Computed values

DFT (LDA) run on BaO6Ru2Sr in P4/mmm, (001) plane strained biaxially by -4.5% (remark: doubtful) finished: max. atomic spin moment ms = 0.002 Bohr magnetons
rev-vdW-DF2 run on MnCl2 (manganese chloride) in C2/m, (001) plane strained biaxially by -1% finished: max. atomic spin moment ms = 4.394 Bohr magnetons, ΔE vs. the undeformed cell = 1.312 meV/atom, avg. in-plane stress (+ = tension) = -0.766 GPa
PBE+U run on Lu4Mn3O10 in I4/mmm finished: max. atomic spin moment ms = 4.100 Bohr magnetons
DFT-PBEsol run on KNaNiF4 in I4mm, +1% uniaxial strain along [110] finished: max. atomic spin moment ms = 1.706 Bohr magnetons, ΔE vs. the undeformed cell = 0.174 meV/atom, longitudinal stress in uniaxial tension (+) or compression (−) = 0.569 GPa
DFT-r2SCAN run on Ba2F10FeHg2 in C2/m finished: max. atomic spin moment ms = 3.840 Bohr magnetons
DFT-r2SCAN run on CoNiO6Sr3 in R-3c finished: max. atomic spin moment ms = 1.710 Bohr magnetons
DFT-r2SCAN run on Cr2O7Rb2Sb2 in C2/m finished: max. atomic spin moment ms = 2.680 Bohr magnetons
PBE+U run on Co6Cu4O12S in Fmm2 finished: max. atomic spin moment ms = 2.810 Bohr magnetons
DFT-r2SCAN run on S4Se2Sn2V, nanosheet finished: max. atomic spin moment ms = 1.206 Bohr magnetons
DFT-PBE run on C8Mn6Nb7 in P6/m finished: max. atomic spin moment ms = 1.230 Bohr magnetons
DFT-r2SCAN run on CoCr4O8Zn in F-43m finished: max. atomic spin moment ms = 2.900 Bohr magnetons
PBE+U run on Cs2F5NiRb in P4/mbm finished: max. atomic spin moment ms = 1.780 Bohr magnetons
DFT-HSE06 run on FeLa2O6Sc in P-6m2, using the La2ScAlO6 cell parameters finished: max. atomic spin moment ms = 3.836 Bohr magnetons
DFT-PBE run on Hf2RuV3 in P63/mmc finished: max. atomic spin moment ms = 0.000 Bohr magnetons
DFT (LDA) run on Cl2FeGaO2, nanosheet finished: max. atomic spin moment ms = 3.813 Bohr magnetons
r2SCAN+rVV10 run on Co2O8WZr in Amm2 (remark: not the ground state) finished: max. atomic spin moment ms = 2.789 Bohr magnetons